Calculated properties

According to DFT-r2SCAN, the Σ5 (670)/(9-20)[001] asymmetric tilt grain boundary in fcc Cu (remark: this method missed its lab check) has a grain boundary energy of 1.066 J/m² and an excess volume per area of 0.32 Å. According to HSE06 on r²SCAN+rVV10 geometries, wurtzite AlN with Zn on 16.7% of the cation sites and Si on 16.7% of the cation sites ((0001) film at +2% biaxial strain, one quasi-random Al32Zn8Si8N48 cell) (remark: this method missed its lab check) has a calculated band gap (counting any defect levels) of 3.86 eV. According to LAK on r²SCAN+rVV10 geometries, 2H-MoS<sub>2</sub> (P63/mmc) containing 2.3×10²¹ cm⁻³ substitutional Nb_Mo defects (12.5% of Mo sites) (periodically doped bulk layered solid, neutral dopants, cell held at the pristine r2SCAN+rVV10 size and shape, no spin-orbit interaction) (remark: the same calculation in HSE06 missed its lab check) has an optical effective mass (undoped host with as many holes in rigid bands) of 0.968 m_e and a unscreened plasma energy (undoped host with as many holes in rigid bands) of 1.81 eV. At the r²SCAN on rescaled PBEsol geometries level, an unsupported nanowire of diameter 1.01 nm with its axis along [100], made of Pt [Fm-3m] (21 atoms per unit cell, T = 300 K, transport along the wire axis) (remark: not checked against measurements) shows a ballistic conductance (Fermi level shifted by -0.2 eV) of 11.6 G₀, a ballistic conductance (Fermi level shifted by -0.1 eV) of 13.3 G₀, a ballistic conductance (Fermi level shifted by +0.1 eV) of 11.4 G₀ and a ballistic conductance (Fermi level shifted by +0.2 eV) of 10.4 G₀. At the HSE06 (relaxed in HSE06) level, F occupying the oxygen site in underdense a-InGaZnO<sub>4</sub> (ρ = 5.24 g cm⁻³) (first shell of the O site before the defect is introduced: Ga at 1.83 Å, Zn at 1.98 Å, In at 2.05 Å) (remark: a learned potential made the glass; not checked against measurements; one site in one model) shows a reaction energy of filling the O vacancy (negative if favourable) (from ½F2, charge 0 when empty and +1 when filled, Fermi level at the conduction band minimum) of -3.61 eV. At the ωB97M-V/SMD//B3LYP-D4 with no outer waters level, [WO<sub>2</sub>(C<sub>2</sub>H<sub>4</sub>NO<sub>2</sub>)(OH)(H<sub>2</sub>O)](aq) (distorted octahedral, singlet, ligand bound by 1 amine N and 1 carboxyl O; ligand, in any protonation state: glycinate) shows a Wiberg bond order from W to the ligand's carboxyl O of 0.53, a Wiberg bond order from W to the ligand's amine N of 0.29, a lowest Wiberg bond order from W to oxo of 1.64, a highest Wiberg bond order from W to oxo of 1.71, a Wiberg bond order from W to hydroxide of 0.82 and a Wiberg bond order from W to water of 0.20. According to PBE0-D3(BJ)//ωB97X-D3(BJ), the gas-phase ion-pair formation e⁻ + GaH2Cl → GaH2⁺ + Cl⁻ + e⁻ (remark: not checked against measurements) has a thermochemical threshold energy at 0 K of 8.03 eV. According to rev-vdW-DF2//r²SCAN+rVV10, butyl(dimethylamino)dimethylsilane adsorbed on amorphous SiO<sub>2</sub> with 4.1 OH per 100 Å² of surface (slab cell with a surface area of 1.45 nm²) (remark: not checked against measurements; one patch of a glass that a learned potential made; the slab has a lower form) has a molecular adsorption energy (negative if bound) of -1.17 eV. According to r²SCAN-D4/SMD//B3LYP-D4 with no outer waters, the aqueous conversion of [Al(C2H6O7P2)(H2O)5]⁺ (octahedral, singlet, ligand bound by 1 phosphoryl O, protonated at alcohol O and phosphoryl O ×2) to [Al(C2H6O7P2)(H2O)4]⁺ (octahedral, singlet, ligand bound by 2 phosphoryl O, protonated at alcohol O and phosphoryl O ×2) (balanced by liquid water; ligand, in any protonation state: 1-hydroxyethane-1,1-diphosphonate) (remark: not checked against measurements) has a standard Gibbs energy change at 25 °C of -10.5 kJ/mol. According to RPBE//rev-vdW-DF2, CHNH* → HCN* + H* on Ru(0001) has an activation barrier from the adsorbed reactant of 1.27 eV. At the rev-vdW-DF2 level, one Au atom on free-standing pristine monolayer 1H-TaS2 (where it lands) (remark: the same calculation in r2SCAN+rVV10 missed its lab check) shows a distance from the sheet's mid-plane of 2.94 Å. At the rev-vdW-DF2 level, the reaction 7 AlH3(N(CH3)3)(g) + TiBr4(g) → Al3Ti(s) + 4 AlH2Br(g) + 7 N(CH3)3(g) + 13/2 H2(g) (remark: this method missed its lab check, putting depositions too far uphill) shows an electronic reaction energy of 2.73 eV, a reaction free energy with each gas at 1 bar (200 °C) of -3.81 eV, a reaction free energy with each gas at 1 bar (300 °C) of -5.04 eV and a reaction free energy with each gas at 1 bar (400 °C) of -6.28 eV. According to r²SCAN-D4//PBE0-D3(BJ), the gas-phase reaction C2H4 → C2H2 + H2 (remark: not checked against measurements) has a reaction enthalpy at 298 K of 192.5 kJ/mol. According to r²SCAN+rVV10, an unsupported monoclinic θ-Al<sub>2</sub>O<sub>3</sub>(-201) film (C2/m, 4 cation layers) (Miller indices referred to a 11.8 × 2.9 × 5.6 Å cell, clean surface) (remark: not checked against measurements; the film left that phase as it relaxed, and what it became depends on the search) has a mean bond length of O bound to 3 cations (at the surface) of 1.80 Å and a mean Bader charge of O bound to 3 cations (at the surface) of -1.64 e. According to PBEsol ΔSCF on r²SCAN+rVV10 geometries, a C atom (in C2H5S; bonded to 2 H, C and S) of reacted EtSH (split into C2H5S (on Zr) and H (on O)) on hydroxylated monoclinic ZrO2(-111), with 4.5 bridging OH per nm² (coverage 0.75 per nm²) (remark: its lab check passed, but had no case like this; other products may be lower) has a core-level C 1s binding energy (from the vacuum level of the adsorbate-free surface, calibrated to one measured line) of 289.63 eV. At the rev-vdW-DF2 level, SiHF adsorbed on Si-terminated Mo3Si(110) (remark: some starts fell apart, so it may be short-lived) shows a net Bader charge on the adsorbate of -0.24 e, a work function change on adsorption (one adsorbate per 1.35 nm²) of 0.20 eV and a highest harmonic wavenumber of the adsorbate of 1557 cm-1.